Calculated properties

Task: estimate the DFT (r2SCAN) result for Ag3CaSr2 [P-3m1, #164].
Answer: ε2^inter(0.5 eV) 12, ε2^inter(0.75 eV) 4.0, ε2^inter(1 eV) 3.0, ε2^inter(1.25 eV) 3.3, ε2^inter(1.5 eV) 4.4 and ε2^inter(2 eV) 9.0